Simulation summary

1. α-cristobalite SiO2 (101) with 4.9 Q3 silanols per nm², one impact of a neutral 25 eV Ar atom, impinging normally, impact parameters 0.60 Å (H, 0.1 Å above the top) and 1.31 Å (O, 0.3 Å below the top), slab 0 K, at the peak-force instant for the projectile: r2SCAN (remark: not checked against measurements; one trajectory, not a mean) potential energy relative to the slab at rest and the projectile at infinity 5.25 eV
2. reaction SiH3Cl* → SiH3* + Cl* on Si-terminated C54-TiSi2(111) precovered with 3.9 (Cp) per nm², simulation cell of 1.82 nm² in the surface plane: rev-vdW-DF2 (remark: the layer has a lower arrangement that the search missed; the surface itself rearranges; DFT didn't follow the whole path) d(Si–Cl) at the transition state for the bond being cleaved 2.11 Å, ν_imag of the transition state (magnitude, slab frozen) 24 cm⁻¹, Bader charge on the adsorbate in the transition state (net) -0.18 e, zero-point energy correction to the forward activation energy -0.03 eV
3. adsorbed NO layer on ZrAl3(110) (D0₂₃ structure, Al-terminated), simulation cell of 1.47 nm² in the surface plane: rev-vdW-DF2 (remark: the surface itself rearranges; at best metastable in rev-vdW-DF2; lies above a mixture of thinner and denser layers in rev-vdW-DF2) work function at a coverage of 6.8 per nm² 5.14 eV
4. IrSi [Pnma], P at a vacancy trap on the Ir sublattice, P coordinated by 5 Ir, one Si displaced from its lattice site onto the Ir sublattice, vacancy formation energy included, referenced to P2 gas and elemental Ir: r2SCAN (remark: not checked against measurements) solution energy E_sol excluding zero-point energy 1.00 eV, ZPE-corrected solution energy 1.05 eV
5. reaction Ni(tmeda)Cl2* → NiCl2* + tmeda* on Al/Ni-terminated NiAl(110) precovered with 5.5 C2H5 per nm², 1.64 nm² cell, tmeda: tetramethylethylenediamine: r2SCAN+rVV10//rev-vdW-DF2 (remark: the same calculation in rev-vdW-DF2 missed its lab check on clean surfaces' barriers; the layer has a lower arrangement that the search missed; the search may have missed a lower arrangement of the layer; DFT didn't follow the whole path; may be bound too weakly, as this method favours another spin) activation energy (E_a) relative to the adsorbed reactant state 0.76 eV
6. O_i near the SiO2/4H-SiC(11-20) interface, depth of 0.8 Å in amorphous SiO2 from interface 1, 2 Si neighbor(s) in charge state +1, 2 Si neighbor(s) in charge state -2: HSE06 (remark: one site in one model; its rebonding leaves an atom further out short of a bond; the defect moves or rebonds away from this site; not converged with the cell's size; its depth differs with its charge; this method missed its lab check) -1/-2 CTL referenced to the 4H-SiC VBM 1.66 eV, -1/-2 charge-transition level with respect to the 4H-SiC CBM, positive below it 1.48 eV, thermodynamic charge-state transition energy (-1/-2) measured from the valence band top of amorphous SiO2 3.96 eV, E_c − E(-1/-2), amorphous SiO2 3.51 eV
7. β-Si3N4(0001) with 6.0 × 10¹⁴ NH2/cm² and 6.0 × 10¹⁴ NH/cm², etch step (*N)2(*NH)Ti(NH2) + HF(g) + H2O(g) → (*N)2(*NH)TiF + H2O(g) + NH3(g) (HF replacing NH2, with H2O as the proton's relay; Ti in place of the reacting Si atom), periodic slab with a lateral area of 1.50 nm²: transition-state theory on RPBE//r2SCAN+rVV10 (remark: r2SCAN+rVV10 missed its lab check on barriers; a higher saddle may lie on the way; a proton is already shared or passed in the adsorbed state) log base 10 of the per-second reaction rate constant of the adsorbed species at 25 °C 10.9, log base 10 of the per-second reaction rate constant of the adsorbed species at 250 °C 11.6, log base 10 of the per-second reaction rate constant of the adsorbed species at 600 °C 12.0
8. gas-phase dissociative electron attachment e⁻ + Fe(CO)3(NCMe) → Fe(CO)2(NCMe)⁻ + CO, NCMe: acetonitrile: B2GP-PLYP-D3(BJ)//ωB97X-D3(BJ) (remark: not checked against measurements; spin-contaminated) minimum energy thermochemically required for the reaction at 0 K 0.09 eV
9. amorphous 1:3:6 indium-gallium-zinc oxide, Zn atom (bonded to 3 O and 1 H; to 4 O without the defect; 1.85 Å from the defect) at interstitial H (charge -1; as H on metal; nearest metals Zn at 1.6 Å, Zn at 1.8 Å, Ga at 2.5 Å, Zn at 3.1 Å and In at 3.2 Å): r2SCAN (remark: not checked against measurements; a learned potential made the glass; usually not the lowest form at this charge; without the cell's charged background, about 0.2 eV higher per unit of positive charge; with the core hole its sign may differ) initial-state chemical shift of the Zn 1s binding energy from its mean in the defect-free film 0.36 eV, initial-state chemical shift of the Zn 1s XPS binding energy from the same atom's defect-free value 0.11 eV
10. interstitial H near the a-La2O3/a-SiO2 interface, in amorphous La2O3, 1.6 Å away from interface 1, relaxed coordination 1 × La + 1 × O in charge state +1 and 3 × La in charge state -1: HSE06 (remark: one site in one model; the H stays a proton, with its electrons on the stack's own atoms) total spin moment in charge state 0 1 μ_B, d(H–O), shortest bond of the H atom, q = 0 1.012 Å, IAO charge on the hydrogen atom (q = 0) 0.26 e, Hirshfeld spin on the main spin-bearing atom, La, q = 0 0.22 μ_B
11. 4H-SiC, germanium substituting for silicon neighboring sulfur substituting for carbon, at h-C and h-Si lattice sites, total magnetization 1 μB for q = +1 and 0 μB for q = 0: r2SCAN (remark: the pair isn't bound at some charges; such values missed their lab check) E(q = +1, R_eq of q = 0) − E(q = +1, R_eq of q = +1) 0.50 eV, S_HR in charge state +1, from the geometry of charge state 0 9.8, ħω_eff, charge state q = +1, along the +1/0 configuration coordinate 46 meV, E(q = 0, R_eq of q = +1) − E(q = 0, R_eq of q = 0) 0.29 eV, S_HR in charge state 0, from the geometry of charge state +1 5.2, ħω_eff, charge state q = 0, along the +1/0 configuration coordinate 45 meV
12. Mo_Al near the interface of monolayer MoS2 capped with amorphous Al2O3, 4-coordinated site (all O) in amorphous Al2O3, 2.3 Å away from interface 1: TASK (remark: one site in one model; one charge is only metastable; the same calculation in HSE06 missed its lab check) Fermi level at the +1/0 charge-state crossover, relative to the monolayer MoS2 VBM 2.14 eV
13. Mg at the coincidence interface of Mo(110) with Si-terminated 3C-SiC(111), substituting on the most compressed Mo site, one solute atom per 0.84 nm², matched at 6:5 surface cells, rotated by 19.5°, SiC strained by 2.3% and 0.2%: r2SCAN (remark: not checked against measurements; an idealized interface, with no sites tried inside the SiC) solute segregation energy, referenced to a substitutional site in bulk Mo (negative values favour segregation) 0.23 eV
14. 6-layer WSe2 with AbA BcB CaC AbA CaC AbA stacking, stacking sequence read from the bottom up, capital letters denote anions: rev-vdW-DF2 (remark: not checked against measurements) energy of the valence band top measured from the vacuum level above -5.113 eV, conduction band minimum relative to the top vacuum level -4.100 eV
15. gas-phase protolysis Ru(acac)2(CO)2 + HCOOH → Ru(HCOO)(acac)(CO)2 + Hacac, Hacac: acetylacetone (enol), acac: acetylacetonate: ωB97M-V on a saddle from the learned potential OrbMol-v2 (remark: not checked against measurements; DFT didn't confirm this saddle) relative electronic energy ΔE of the singlet TS (separated reactants as zero) 16.1 kJ/mol
16. a 4-atom Rh cluster on bare RuO2(110), lowest form found, unreacted with the surface: RPBE (remark: the same calculation in r2SCAN+rVV10 missed its lab check; the intact adatom is only metastable; the slab's magnetism may be an artefact; its magnetic state differs between methods) energy gain per atom on clustering of isolated adatoms (positive if clustering is favourable) 1.05 eV, E_(N−1) + E_1 − E_N (adsorbed clusters and isolated adatom) 1.80 eV